Calculated properties

Within r²SCAN, monoclinic Re₃P₄ (space group C2/m, No. 12) is found to have an elastic constant (C11) of 379 GPa, an elastic constant (C12) of 112 GPa, an elastic constant (C13) of 100 GPa, an elastic constant (C22) of 307 GPa, an elastic constant (C23) of 113 GPa and an elastic constant (C33) of 426 GPa.